compound  space group  system  method  remark  result
monoclinic InGaZnO4  P2/m  Hf dopant on an In site paired with a missing Ga atom (Hf_{In}–v_{Ga}), with an ordered cation distribution, In sublattice site surrounded by 6 O at 2.19 Å on average, net spin moment 2 μB when the charge is 0 and 1 μB when it is -1  DFT-r2SCAN  one charge is never the lowest (negative U); such values missed their lab check  luminescence band width at 0 K for capture of an electron by the defect with charge 0 0.35 eV
cubic Y2O3  Ia-3  Cl on O's site, charge 0, spin 1/2, about C1 symmetry, nucleus: Y with 5 O at 2.18 to 2.44 Å and 1 Cl at 2.64 Å, with the most spin  DD-PBE0 on HSE06 geometries  hardly checked against measurements for such a metal; the orbital term is left out, and may be large; the isotropic part lacks core polarization  isotropic hyperfine constant a of yttrium-89 -88.8 MHz; A_dip(⁸⁹Y) (A∥ = A_iso + 2A_dip) -4.95 MHz
hydroxylated wurtzite ZnO(10-10) bearing terminal OH, bridging OH and H2O at 3.0, 3.0 and 3.0 per nm² respectively  -  surface Zn atom (bonded to 3 O, and to Cl of the adsorbate; 1.6 Å below the adsorbate-free surface's top heavy atom) beside reacted MoO2Cl2 (split into ClHMoO3 (with OH from the slab, with no bond to the surface) and Cl (on Zn)), surface concentration Γ = 0.75 nm⁻²  PBEsol ΔSCF on r2SCAN+rVV10 geometries  its lab check passed, but had no case like this; its calibration, in a metal, may not carry over; other products may be lower  Zn 2p3/2 core ionization energy (relative to the vacuum level of the surface with no adsorbate, calibrated using one experimental peak) 1026.11 eV
hexagonal La2O3  -  Cr dopant on a La site (Cr_{La}), total spin moment of 3 μB in the 0 charge state and 4 μB in the -1 charge state  DFT-HSE06  -  acceptor ionization energy (0/−1) 2.92 eV; (0/−1) thermodynamic transition level below the conduction band edge 2.32 eV